Crystal; Symmetry; System; Method; Result; lab value
VHf2Ba3O9; No. 164; neutral vanadium self-interstitial, calculated in a cell of 30 atoms; r²SCAN; largest displacement of a host atom 0.590 Å; -
GaAlSe3; Cc; -; GGA-PBEsol; electron band mass 0.16 m₀; -
CdHgS2; Cmmm; -; r²SCAN; "theoretical density 5.775 g/cm³; average nearest-neighbor distance ⟨dNN⟩ 2.520 Å; lattice parameter a 10.06 Å; unit cell dimension b 10.22 Å; lattice parameter c 4.218 Å; average distance from Hg to its 4 nearest neighbors 2.576 Å"; -
CdTe; Pnma; -; r²SCAN; calculated direct gap Eg,dir 1.033 eV; CdTe (zincblende, F-43m): band gap = 1.49 eV (298 K, direct)
ScPO3; No. 160; -; SevenNet-0 (machine-learned potential); "Hill shear modulus 23.90 GPa; VRH Young's modulus 63.59 GPa; single-crystal elastic constant C11 127.0 GPa; single-crystal elastic constant C12 67.66 GPa; single-crystal elastic constant C13 40.28 GPa; single-crystal elastic constant C33 63.79 GPa"; -
Cu2Co3; No. 166; -; r²SCAN; volume 11.1 Å³/atom; -
Cu3Ge; I4/mmm; (100) surface, 3.7 Å film; DFT-LDA; density of states within about 0.2 eV of the Fermi energy 0.356 states/eV per atom; -
ZnCN2 (zinc cyanamide); No. 166; -; GGA-PBEsol; "Hill shear modulus 33.00 GPa; VRH Young's modulus 90.89 GPa; single-crystal elastic constant C11 157.8 GPa; single-crystal elastic constant C12 70.64 GPa; single-crystal elastic constant C13 86.51 GPa"; -
Mn2BaC2; No. 139; (101) slab, 10.2-Å-thick slab; r²SCAN; calculated bandgap 0.00 eV; -
GaRu2La5; No. 69; Lu-on-La substitution (site 1 of 3), substitution level 1/20; rev-vdW-DF2; density of states within about 0.4 eV of the Fermi energy 0.861 states/eV per atom; -
AlNaP2S6; No. 43; -; GGA-PBEsol; "calculated max. energy gap near EF 2.547 eV; calculated E_LUMO − E_HOMO 2.547 eV"; -
orthorhombic CoSe2; Pnnm; Mg substituting for Co, 1 in 8; PET-OMat-S (machine-learned potential); substitution energy -0.59 eV; -
MnSrF6; No. 166; (11-20) slab, 3.6-Å-thick slab; r2SCAN+rVV10; E_vac − E_VBM 8.77 eV; -
Al3Cu2NiHfSc2; No. 38; (010) slab, 17.9-Å-thick slab; r2SCAN+rVV10; density of states within about 0.2 eV of the Fermi energy 0.541 states/eV per atom; -
Mg4Au2In; R-3m; -; MACE-MPA-0 (machine-learned potential); formation energy -0.39 eV atom⁻¹; -
RaFAt; P4/nmm; (101) surface, 8.3 Å film; GGA-PBEsol; E_vac − E_VBM 4.04 eV; -